Co9Se8 (Fm-3m): calculated and measured properties

Lattice constant a: calculated: DFT-PBEsol 10.16 Å | experiment: 10.431 Å (Co9S8 type)
Formation energy: calculated: DFT-PBEsol -0.33 eV/atom; DFT-r2SCAN -0.198 eV/atom; SevenNet-l3i5 (machine-learned potential) -0.311 eV/atom; r²SCAN+rVV10 -0.199 eV/atom | experiment: -617.6 kJ/mol, or -0.3765 eV/atom (formation enthalpy, 298.15 K, direct synthesis calorimetry)